Calculations on CH2CHCH adsorbed on the Ni (111) facet with RPBE//rev-vdW-DF2 (remark: the same calculation in rev-vdW-DF2 missed its lab check) yield a formation energy (against CH4(g) and H2(g)) of 3.89 eV.